Calculated properties

formula	case	theory	remark	result
non-crystalline Nb2O5	reaction Nb-O + H2O → Nb-OH + H-O of one molecule with one Nb-O bond, attack on Nb bonded to 7 O, cleaving one typical 2.05 Å bond to O that bridges 2 Nb at 110°	transition-state theory on r²SCAN+rVV10	not checked against measurements; a learned potential made the glass; other bonds change too; the search is unsure in glasses with a metal; includes the molecule's move from another atom, where it may react more easily; the attacked bond doesn't fully break; no tunnelling or back reaction	log₁₀ k (k in s⁻¹, from the reactant complex, 400 °C) 1.8; log₁₀ k (k in s⁻¹, from the reactant complex, 900 °C) 6.4
amorphous Si40C44H60 (SiC:H, [H] = 42 at.%)	reaction Si-CH3 + H2O → Si-OH + CH4 of one molecule with one Si-CH3 bond, at one 1.89 Å bond picked for a low product, with the attacked Si bonded to 3 C and 1 Si, and the leaving C to 3 H and 1 Si at angles of 107°, 107° and 119° to the bond	transition-state theory on r²SCAN+rVV10	not checked against measurements; the glass is a bond-switching model; may be several orders of magnitude too high; no tunnelling or back reaction	log₁₀ k (k in s⁻¹, from the reactant complex, 25 °C) -8.5; log₁₀ k_eff (effective rate per bond in s⁻¹, equilibrium with 1 bar gas, 25 °C) -25.1
amorphous hydrogenated silicon-rich nitride (SiN:H) with 13 atomic percent hydrogen (simulation cell Si52N56H16)	reaction Si-H + HF → Si-F + H2 of one molecule with one Si-H bond, for one typical Si–H bond of length 1.47 Å, with Si bound to 1 H and 3 N and the departing H bound to 1 Si	transition-state theory on r²SCAN+rVV10	not checked against measurements; the glass is a bond-switching model; may be several orders of magnitude too high; no tunnelling or back reaction	log₁₀ k (k in s⁻¹, from the reactant complex, 25 °C) -1.0; log₁₀ k_eff (effective rate per bond in s⁻¹, equilibrium with 1 bar gas, 25 °C) -11.5
gas-phase reaction Al(CH3O)(CH3)2 → AlH(CH3)2 + HCHO	-	transition-state theory on ωB97M-V//PBE0-D3(BJ) with Lindemann falloff	this method missed its lab check on main-group rates; the saddle lies below the separated products	common logarithm of the gas-phase rate coefficient in s⁻¹ at 300 °C, N2 pressure 100 Pa -4.7